With r2SCAN+rVV10 with HSE06 band edges, we obtain for hexagonal Cd(10-10) on monoclinic TiS3(001) (remark: this method failed a lab check: a barrier's change between two metals on one substrate) a Φ_Bn of 0.20 eV and a Φ_Bp of 0.89 eV.

Calculations on Ti2Cu3 on top of AlAs(110) with r2SCAN with HSE06 band edges (remark: this method failed its lab check) yield a Φ_Bn of 0.62 eV and a Φ_Bp of 1.38 eV.